PW91 run on ordered Ge0.75Si0.25 in P3m1, (0001) biaxial strain, ε = -3% finished: energy relative to the unstrained cell = 24.02 meV/atom, mean in-plane stress, positive in tension = -5.897 GPa
GGA-PBEsol run on ordered Mg0.5Zn0.5 in P6_3/mmc, (0001) biaxial strain, ε = +1% finished: density of states within about 0.4 eV of the Fermi level = 0.316 states/eV per atom, mean in-plane stress, positive in tension = 1.021 GPa
GGA-PBE run on MgRuO3 in C2/c finished: volume = 11.7 Å³/atom
PET-MAD-S 1.6 (machine-learned potential) run on Ge5Si9 in Cm finished: volume = 21.0 Å³/atom
r²SCAN run on MgZn2O3 in P3m1, fixed CdZn2O3 cell finished: mean electron mass = 0.24 m_e
PET-OMAD-S (machine-learned potential) run on ordered LiNb0.5Ta0.5Se3 in R-3 finished: energy of formation = -0.76 eV/atom
GGA-PBEsol run on CaHfS3 in P3m1 finished: elastic constant C13 = 55.65 GPa, elastic constant C33 = 73.62 GPa, elastic constant C44 = 40.78 GPa
GGA-PBEsol run on TbYAl4 in P6/mmm, (11-20) biaxial strain, ε = -1.2% finished: strain normal to the (11-20) plane = 0.604 %